First-principles data

PBEsol on HSE06 geometries run on monoclinic HfO2 in P21/c, Os on Hf's site, charge +1, spin 3/2, about C1 symmetry, nucleus: Hf with 7 O at 2.03 to 2.33 Å, 3.37 Å from the atom with the most spin (remark: hardly checked against measurements for such a metal; the isotropic part lacks core polarization) finished: ¹⁷⁷Hf Fermi contact hyperfine interaction = 9.05 MHz, ¹⁷⁷Hf anisotropic hyperfine parameter b (A∥ = a + 2b) = 0.61 MHz